Computed values

[scalar-relativistic CCSD(T)] free pair of neutral titanium and thallium atoms, lowest electronic state found, spin-unrestricted (remark: unlike r2SCAN's): N↑ − N↓ at 2.4 Å separation = 3
[r2SCAN-D4//ωB97X-D3(BJ)] gas-phase ion-pair formation e⁻ + HfBr(NMe2)2 → HfBr(NMe2)⁺ + NMe2⁻ + e⁻ (remark: not checked against measurements): thermochemical threshold at 0 K = 9.89 eV
[LC-ωPBE-D3(BJ)/SMD//B3LYP-D4] the aqueous cleavage of the Ge-O bond of GeF3-OSiH3 (a cluster model of SiGe's oxide) by HF, 3 further explicit waters, etchant at 1 mol/L, associative path (remark: this method missed its lab check; no saddle was found, so a constrained structure stands in for it; in ωB97M-V/SMD it lies below a neighboring minimum, so is no barrier from that side): Gibbs free energy change at 25 °C from the separated reactants to transition state 1 (Ge-O bond-forming step) = 32.8 kJ mol⁻¹
[DFT-PBEsol] Σ3(441)/(225)[1-10] asymmetric tilt GB in diamond cubic Si (remark: not checked against measurements): separation work = 2.87 J m-2
[PBE0-D3(BJ)/SMD//B3LYP-D4] the aqueous oxidation of the In-Sb bond of InCl2(H2O)-SbH2 (a cluster model of InSb) by Br2, 3 further explicit waters, etchant at 1 mol/L, one-step oxidation (remark: this method missed its lab check; rough, as its top isn't a saddle; B3LYP-D4 and ωB97M-V disagree, so the saddle may be misplaced; the metal has fewer neighbors than in many solids, so may react far more easily than its film; the metal may hold too few waters; ωB97M-V's barriers on metals are below measured ones): Δ‡G at 25 °C (greatest increase from the reactants or any preceding local minimum) = 16.2 kJ mol⁻¹, log10(k_Eyring/s⁻¹) per bond at 25 °C with 1 mol/L etchant = 10.0
[DD-PBE0 on HSE06 geometries] rutile TiO2 (P4_2/mnm), complex of interstitial hydrogen and interstitial hydrogen (H(i)–H(i)), charge +1, spin 1/2, about C1 symmetry, nucleus: Ti with 6 O at 1.99 to 2.04 Å, with the most spin (remark: hardly checked against measurements for such a metal; this charge is never the stable one; the orbital term is left out, and may be large): A_dip(⁴⁷Ti) (A∥ = A_iso + 2A_dip) = 10.5 MHz
[DFT-HSE06] H interstitial near the interface of noncrystalline SiO2 on noncrystalline InGaZnO4 (model 2), 3.5 Å into the amorphous InGaZnO4 from interface 2, bonded to 1 O at charge +1, bonded to 1 Ga + 1 In at charge -1 (remark: one site in one model; a metastable level; the glass itself may hold the carrier; not converged with the cell's size; a charge may be bound only by the small cell; this method missed its lab check): 0/-1 trap level above the valence band edge of amorphous InGaZnO4 = 0.71 eV, trap level (0/-1) below EC of a-InGaZnO4 = 1.91 eV, 0/-1 trap level above the valence band edge of amorphous SiO2 = 1.46 eV, trap level (0/-1) below EC of a-SiO2 = 6.01 eV
[B3LYP-D4/C-PCM] first-formed intermediate in the aqueous reaction of NH3 with the SiO2 model cluster SiF3-OSiH3 that cleaves the silicon–oxygen bond, 3 further explicit waters, etchant at 1 mol/L, associative path; at this point: adduct: Si(central)–O(leaving) bond length = 1.639 Å